Simulation summary

CuGaSeS (I2_12_12_1), (1,1) superlattice / BLYP / mean electron mass 0.06 electron masses
Cs2CdPbF6 (R-3m), (2,2) superlattice / LDA / mean electron mass 0.51 electron masses
CsSnClIBr (Pmmm), (1,1) superlattice / PBE / mean electron mass 0.71 electron masses
Hf2SiGeO8 (Cmmm), (1,1) superlattice / PBE / mean electron mass 0.40 electron masses
Sc2In2AlGaN6 (Cm), 2 + 2 superlattice / PBE / mean electron mass 0.22 electron masses
Cs2MgCdBr6 (P-6m2), 2 + 2 superlattice / PBEsol / mean electron mass 0.38 electron masses
Rb2Li2SeS (P2_1/m), (4,4) superlattice / PBEsol / mean electron mass 0.28 electron masses
Mo2TeSSe2 (R3m), (1,1) superlattice / r2SCAN+rVV10 / mean electron mass 0.67 electron masses